formula  symmetry  theory  formation energy [eV/atom]
cubic Mn₃Pt  Pm3̄m, No. 221  PET-OMat-S (machine-learned potential)  -0.20